First-principles data

| Crystal | Symmetry | measured | Functional | Formation energy [eV per atom] |
|---|---|---|---|---|
| Ca3Tb2PuN6 | C2/m, No. 12 | - | r2SCAN meta-GGA | -1.49 |
| Ca4Au3Sn | R-3m, No. 166 | - | r2SCAN meta-GGA | -0.81 |
| LiUTa2N4 | P2/m, No. 10 | - | r2SCAN meta-GGA | -1.37 |
| Zn11AlSn | C2/m, No. 12 | - | r2SCAN meta-GGA | 0.09 |
| Sc2Pt5Ga | Pbam | - | r2SCAN meta-GGA | -1.11 |
| La12Ga5Sn | Immm, No. 71 | - | r2SCAN meta-GGA | -0.50 |
| Ag8TeBr6 | R-3, No. 148 | - | r2SCAN+rVV10 | -0.33 |
| Yb2RuB6 | Pbam, No. 55 | - | r2SCAN meta-GGA | -0.64 |
| triclinic boric acid | - | formation enthalpy = -1094.3 kJ/mol, or -1.6202 eV/atom (triclinic, 298 K) | r2SCAN+rVV10 | -1.63 |
| SrPdPtSi2 | I-4m2, No. 119 | - | r2SCAN meta-GGA | -0.85 |
| Nd2ZnMnO6 | C2/m, No. 12 | - | r2SCAN+U | -2.85 |
| CsZnScTe3 | Cmcm, No. 63 | - | r2SCAN+rVV10 | -1.20 |
| Sr3Co2IrO9 | C2, No. 5 | - | r2SCAN+U | -1.99 |
| HfPtGa6 | R-3m, No. 166 | - | r2SCAN meta-GGA | -0.34 |
| CsRb3Os2O8 | P-3m1 | - | r2SCAN meta-GGA | -1.47 |
| Y2Pt4In3Sn | P-4m2 | - | r2SCAN meta-GGA | -0.79 |
| Ti2Te3 | R-3c, No. 167 | - | r2SCAN+rVV10 | -0.84 |
| ZrTiZn2 | P4/mmm, No. 123 | - | r2SCAN meta-GGA | -0.27 |
| La6Fe | Pnma, No. 62 | - | r2SCAN meta-GGA | 0.10 |
| KTl3Pu2Se6 | C2/m, No. 12 | - | r2SCAN+rVV10 | -1.16 |
| Zr3MoAl8 | R3m | - | r2SCAN meta-GGA | -0.45 |
| AuSn2Bi | Cmcm | - | r2SCAN+rVV10 | -0.01 |
| CrMnCoGa | F-43m | - | r2SCAN meta-GGA | -0.20 |
| C4H14F6N2O6P2U2 | P2_1/c, No. 14 | - | r2SCAN+rVV10 | -1.57 |